DFT results

crystal & symmetry & method & remark & min. optical phonon freq. at Γ (imag. as negative) [cm⁻¹] \\
\hline
La$_{3}$GaO & P4/mmm, #123 & MACE-MPA-0 (machine-learned potential) & doubtful: it relaxed to a cell whose proportions differ from the given one's by over 8% & 69.30 \\
LaYInGa & F$\bar{4}$3m, #216 & DFT-PBEsol & - & 121.8 \\
Sc$_{6}$Sn$_{2}$N & Fm$\bar{3}$m, #225 & MACE-MPA-0 (machine-learned potential) & - & 103.7 \\
La$_{4}$Sn$_{2}$O & I4/mmm, #139 & MACE-MPA-0 (machine-learned potential) & - & 42.54 \\